Simulation summary

In the lab, GaAs (F-43m) shows a bulk modulus of 75.4 GPa (298 K, adiabatic). At the the RPA on the bulk modulus (on r²SCAN's orbitals) level, zinc-blende GaAs (F-43m) shows a bulk modulus by the RPA of 74 GPa.
In experiments on YVO4 (I41/amd), the band gap is 3.8 eV. According to hybrid DFT (HSE06), scheelite-type YVO4 has a theoretical least direct gap of 4.40 eV.
At the PBEsol+DMFT at 600 K level, inverse spinel NiFe2O4 (P4122) (double counting: following, bands: pbesol, kelvin: 600) shows a magnetic ions' share of the states at the poorer edge of the gap by DMFT, taken as 0 if there is no gap or a wide band sets it of 43 %.
According to DFT (r2SCAN), RbSc2F7 (Cmmm) has a shear modulus of 43 GPa and a Young's modulus of 110 GPa.
At the r²SCAN+rVV10 level, Ge3As2Te6 (R-3m) shows a formation energy of -0.01 eV per atom.
According to DFT (r2SCAN), the (010) facet of Ti2S3 (C2/m) has a surface energy of 0.58 J/m².
According to r²SCAN+U, Na2NiVF7 (Imma) has a largest atomic moment of 1.74 μB, a magnetisation of 0.00 T and a lead of parallel spins over the best other order of -12 meV per magnetic atom.
At the DFT (r2SCAN) level, Au2ZrAl (Pmmn) shows a theoretical band gap of 0.00 eV.
According to r²SCAN+rVV10, Ca3UAs4 (I4/mmm) has a density of 5.43 g/cm³, an energy above competing phases of 107 meV/atom and a cohesive energy of 4.31 eV/atom.
At the DFT (r2SCAN) level, Sr2Ti6O13 (C2/m) shows a formation energy of -3.35 eV per atom.
According to r²SCAN+rVV10, the (001) facet of ordered chalcopyrite ZnSnP2 (remark: may be polar) has a surface energy of 1.20 J/m².
According to HSE06+TS, SiTe2 (Ibam) (scheme: MBD, parts: chains) has a binding energy of chains in HSE06+TS of 123 meV/Å.